Calculated properties

Hf$_2$Mn$_3$Si [R$\bar{3}$m] by DFT (r2SCAN) -> gain of the unstrained order over the lowest collinear one 0.0 meV per magnetic atom